Calculated properties

Formula, Space group, Functional, Remark, ΔE_mix vs. R-3 LiAsO3 and R-3 LiSbO3 [meV atom⁻¹]
Li2SbAsO6, R3, LDA, doubtful: it includes the strain energy of another functional's geometry, 8.794